First-principles data

Calculations on the point defect Sb_{Ge} in SnGe₃O₈ (Immm) (site 4f at 0.25 0.5 0) with HSE06 (remark: further charges may be stable) yield a donor level (+1/0) above Ev of 3.28 eV and a donor level (+1/0) below Ec of 0.02 eV.